Computed values

ThS2(100) [Pnma]/Ga2AsP(100) [P-4m2] [zincblende (110)]
functional: r2SCAN+rVV10
interfacial work of separation: 0.90 J m-2
minimum interfacial distance: 2.27 angstrom
interface dipole potential step ΔV: 0.48 eV

Fm-3m CoSi2(111) on P-3m1 CaO2H2(0001)
functional: r2SCAN+rVV10
remark: this method failed a lab check: work of separation
interfacial work of separation: 0.37 J m-2

Fm-3m PbSe(110) on Pnma LaYO3(001)
functional: r2SCAN+rVV10
interfacial work of separation: 1.13 J m-2
minimum interfacial distance: 2.27 angstrom

TiGe2(001) [Fddd]/TaSi2(0001) [P6422]
functional: r2SCAN+rVV10
interfacial work of separation: 4.33 J m-2
minimum interfacial distance: 2.57 angstrom
work function of TiGe2 minus that of TaSi2: -0.20 eV

P-3m1 La2O3(01-11) on P63mc AlN(11-20)
functional: r2SCAN+rVV10
interfacial work of separation: 2.39 J m-2
minimum interfacial distance: 1.83 angstrom
interface dipole potential step ΔV: -1.78 eV

SnSb2Te4(0001) [R-3m]/CdSe(0001)A [P63mc]
functional: r2SCAN+rVV10
interfacial work of separation: 0.35 J m-2
minimum interfacial distance: 3.19 angstrom
interface dipole potential step ΔV: -0.49 eV

InP(110) [F-43m]/AlInAs2(112) [P-4m2] [zincblende (110)], coincidence cell 2
functional: r2SCAN+rVV10
interfacial work of separation: 1.70 J m-2
minimum distance across the interface: 2.38 angstrom
interfacial dipole shift: 0.02 eV

Pb2OClF(010) [Cmme]/InGaAs2(001) [P-4m2] [zincblende (100)]
functional: r2SCAN+rVV10
interfacial work of separation: 0.44 J m-2
minimum interfacial distance: 2.45 angstrom
interface dipole potential step ΔV: -0.41 eV

V3B4(112) [Immm]/Bi2Se3(0001) [R-3m]
functional: r2SCAN+rVV10
remark: this method failed a lab check: work of separation
interfacial work of separation: 1.10 J m-2

C2/m NbAs2(001) on C2/m Ta2Te3(20-1)
functional: r2SCAN+rVV10
interfacial work of separation: 0.99 J m-2
minimum interfacial distance: 2.63 angstrom
work function of NbAs2 minus that of Ta2Te3: -0.83 eV

Ir2Si(010) [Pnma]/Al2O3(11-23) [R-3c]
functional: r2SCAN+rVV10
remark: this method failed a lab check: work of separation
interfacial work of separation: 1.94 J m-2

Ce(001) on TiB(210) (FeB type)
functional: r2SCAN+rVV10
interfacial work of separation: 3.11 J m-2
work of adhesion (capped at twice the metal surface energy): 2.92 J m-2
contact angle: 0 deg
interface distance d_int: 2.19 angstrom

LuMg(100) [Pm-3m]/HfZrO4(001) [P21] [ferroelectric hafnia (100)]
functional: r2SCAN+rVV10
remark: this method failed a lab check: work of separation
interfacial work of separation: 3.35 J m-2

F-43m AlSb(110) on P21/m Bi2In4S9(001)
functional: r2SCAN+rVV10
interfacial work of separation: 0.78 J m-2
minimum interfacial distance: 2.24 angstrom
interface dipole potential step ΔV: -0.31 eV

Cu(001) on TiSi-terminated Ti5Si3(0001) (Mn5Si3 type)
functional: r2SCAN+rVV10
interfacial work of separation: 3.18 J m-2
work of adhesion (capped at twice the metal surface energy): 3.18 J m-2
contact angle: 55 deg
interface distance d_int: 1.68 angstrom

Cu(111) [Fm-3m]/Ta2N(0001) [P-31m]
functional: r2SCAN+rVV10
interfacial work of separation: 4.40 J m-2
minimum interfacial distance: 2.47 angstrom
work function of Cu minus that of Ta2N: -0.01 eV

As(0001) [R-3m]/MnAs(10-11) [P63/mmc]
functional: r2SCAN+rVV10
interfacial work of separation: 1.13 J m-2
minimum interfacial distance: 2.47 angstrom
work function of As minus that of MnAs: 0.86 eV

Tl(10-11) [P63/mmc]/LaVO4(010) [P21/c]
functional: r2SCAN+rVV10
remark: this method failed a lab check: work of separation
interfacial work of separation: 0.40 J m-2

Bi2OS2(001) [P4/nmm]/AlInP2(001) [P-4m2] [zincblende (100)]
functional: r2SCAN+rVV10
interfacial work of separation: 0.64 J m-2
minimum interfacial distance: 2.96 angstrom
interface dipole potential step ΔV: -0.49 eV

HfW2(110) [Fd-3m]/BaSiN2(010) [Cmce]
functional: r2SCAN+rVV10
remark: this method failed a lab check: work of separation
interfacial work of separation: 1.83 J m-2

Cr(110) on PtCoO2(01−12) (delafossite structure)
functional: r2SCAN+rVV10
remark: this method failed its lab check
interfacial work of separation: 3.48 J m-2
work of adhesion (capped at twice the metal surface energy): 3.48 J m-2
contact angle: 84 deg

MgTiO3(10-14) [R-3]/BN(110) [F-43m]
functional: r2SCAN+rVV10
interfacial work of separation: 1.70 J m-2
minimum interfacial distance: 1.48 angstrom
interface dipole potential step ΔV: -2.05 eV

WN(0001) [P-6m2]/NiSi2(111) [Fm-3m]
functional: r2SCAN+rVV10
interfacial work of separation: 4.16 J m-2
minimum interfacial distance: 2.39 angstrom
work function of WN minus that of NiSi2: 0.59 eV

TaB2(10-11) [P6/mmm]/TmAu(110) [Pm-3m]
functional: r2SCAN+rVV10
interfacial work of separation: 2.68 J m-2
minimum interfacial distance: 2.34 angstrom
work function of TaB2 minus that of TmAu: 0.88 eV